Calculated properties

LuSb5TeO12 in P1
functional: HSE06+D3
alloy formation enthalpy from the R-3 parent compounds Sb6TeO12 and Lu6TeO12: 31.18 meV/atom

scandium zirconium tantalum oxide (ScZrTaO6) in P42nm, (100) slab, 4.8 Å thin film
functional: hybrid DFT (HSE06)
surface energy: 1.12 J/m²